LiCa₂C₃H [P4/mbm], P replacing C, Wyckoff position 4g (0.36, 0.86, 0) by HSE06 => (+/-) CTL above the VBM 0.78 eV, (+/-) CTL below the CBM 1.21 eV
GaNbO₄ [C2/m], O vacancy defect, atomic position 4i: 0.14, 0, 0.02 by DD-RSH-CAM => (-/2-) CTL above the VBM 5.61 eV, (-/2-) CTL below the CBM 0.89 eV
Ag₂SnTeS₂ [Imm2], Sb replacing Sn by DD-RSH-CAM => (+/0) CTL above the VBM 0.72 eV, (+/0) CTL below the CBM 0.51 eV, (0/-) CTL above the VBM 1.21 eV, (0/-) CTL below the CBM 0.02 eV
antiperovskite Ca3BiN [Pm-3m], interstitial N by HSE06 => (+/0) CTL above the VBM 0.39 eV, (+/0) CTL below the CBM 0.66 eV, (0/-) CTL above the VBM 0.59 eV, (0/-) CTL below the CBM 0.46 eV
zinc-blende CdS [F4̄3m], interstitial Ta by r2SCAN with HSE06 band edges (remark: further charges may be stable) => (5+/4+) CTL above the VBM 0.48 eV, (5+/4+) CTL below the CBM 1.63 eV, (4+/3+) CTL above the VBM 1.01 eV, (4+/3+) CTL below the CBM 1.10 eV
Rb2TbYO4 [P-3m1], V on Y's site by DD-RSH-CAM (remark: 4f levels left out) => (2+/+) CTL above the VBM 2.01 eV, (0/-) CTL below the CBM 2.07 eV
theta-Al₂O₃ [C2/m], defect pair of an O vacancy defect and Hf replacing Al by r²SCAN => (+/0) CTL above the VBM 3.62 eV, (0/-) CTL above the VBM 4.89 eV
Al₂BiSb [I4̄2d], Sb on the Al site by DD-RSH-CAM => (-/2-) CTL above the VBM 1.35 eV, (-/2-) CTL below the CBM 0.00 eV
luzonite-type InGa₃As₄, In vacancy defect by HSE06 => (3+/+) CTL above the VBM 0.36 eV, (3+/+) CTL below the CBM 0.64 eV, (2-/3-) CTL above the VBM 0.64 eV, (2-/3-) CTL below the CBM 0.35 eV
cubic Mg₂Ge, interstitial H by HSE06 => (+/-) CTL above the VBM 0.30 eV, (+/-) CTL below the CBM 0.21 eV
orthorhombic FeS₂, P replacing S by DD-RSH-CAM => (0/-) CTL above the VBM 1.39 eV, (0/-) CTL below the CBM 0.78 eV
GaN, Ga on the N site by r2SCAN with HSE06 band edges => (2+/+) CTL above the VBM 1.41 eV, (2+/+) CTL below the CBM 1.79 eV, (+/0) CTL above the VBM 1.89 eV, (+/0) CTL below the CBM 1.31 eV, (0/-) CTL below the CBM 0.56 eV